DFT results

## free-standing HfO2 slab (parent phase: monoclinic P21/c, orientation: (-111), cation layers: 5), with 1 adsorbed H2O per face in a 44 Å² surface unit cell
r2SCAN+rVV10 results
remark: this method missed its lab check
surface energy (mean of both faces, relative to the crystal and free H2O at 0 K): 0.87 J/m²
energy change from the bare film (per H2O taken up, negative if favorable): -1.718 eV

## Pca2_1 Hf0.5Zr0.5O2 (001) slab in vacuum (3 cation layers), polar axis: c, ordering: alternate Hf and Zr planes, cell area: 26 Å², adsorbed per face: 2 H2O/cell, positive-to-negative face transfer: 1 H⁺/cell
r2SCAN+rVV10 results
remark: not checked against measurements
surface energy (mean of both faces, relative to the crystal and free H2O at 0 K): -0.19 J/m²
energy relative to the bulk monoclinic (P21/c) phase and free H2O at 0 K: -63.6 meV per cation
energy of the crystal that it was cut from relative to the bulk monoclinic (P21/c) phase: 39.3 meV per cation
energy change from the bare film (per cell, taking up H2O, negative if favorable): -9.019 eV

## a free-standing (001) film of 2 cation layers cut from polar orthorhombic (Pca21) ZrO2, polar axis c, with 2 H2O taken up on each face and 1 × (H⁺ taken off on the positive face and H⁺ added on the negative face) per 27 Å² cell
HSE06 on r2SCAN+rVV10 geometries results
remark: not checked against measurements
surface energy (mean of both faces, relative to the crystal and free H2O at 0 K): -0.10 J/m²
energy relative to the bulk monoclinic (P21/c) phase and free H2O at 0 K: -16.4 meV per cation
energy of the crystal that it was cut from relative to the bulk monoclinic (P21/c) phase: 62.7 meV per cation